DFT results

1. tetragonal BaRuRhP2 (100) (space group I-4m2), thickness t = 5.9 Å: HSE (remark: doubtful: it includes the strain energy of another functional's geometry) surface formation energy 1.47 J/m^2
2. monoclinic MoInO4 (001) (space group P2_1/c), thickness t = 3.6 Å: PET-OMat-S (machine-learned potential) surface formation energy 0.67 J/m^2
3. Y3AlSe2 (space group Immm), (001) surface, 19.0 Å film: r²SCAN surface formation energy 1.05 J/m^2
4. cubic BaF2 (110), thickness t = 4.3 Å: LDA (VWN) (remark: doubtful: it includes the strain energy of another functional's geometry) surface formation energy 0.48 J/m^2; vs experiment: BaF2 (Fm-3m): surface energy = 0.28 J/m² (single crystal, solid-vapour)
5. Na2CN2 (space group C2/m), (100) surface, 11.8 Å film: DFT-LDA (remark: doubtful: it includes the strain energy of another functional's geometry) surface formation energy 0.73 J/m^2
6. orthorhombic Zr6NO2 (001) (space group Pnnm), thickness t = 9.7 Å: MACE-MPA-0 (machine-learned potential) surface formation energy 1.53 J/m^2
7. UCu2P2 (space group P-3m1), (11-20) surface, 7.7 Å film: HSE (remark: doubtful: it includes the strain energy of another functional's geometry) surface formation energy 1.10 J/m^2
8. tetragonal Sc2RuZn4 (100) (space group P4/nmm), thickness t = 6.7 Å: GGA-PBEsol surface formation energy 1.61 J/m^2
9. trigonal Ti2Co2NiSi4 (11-20) (space group P-3m1), thickness t = 5.7 Å: DFT-LDA (remark: doubtful: it includes the strain energy of another functional's geometry) surface formation energy 2.23 J/m^2
10. monoclinic InGa3AlSb5 (010) (space group Cm), thickness t = 8.8 Å: HSE surface formation energy 0.51 J/m^2
11. monoclinic SrGeV2O8 (100) (space group C2/m), thickness t = 8.4 Å: PET-OMat-S (machine-learned potential) surface formation energy 1.59 J/m^2
12. InAlPSb (space group P3m1), (11-20) surface, 8.5 Å film: r²SCAN surface formation energy 0.43 J/m^2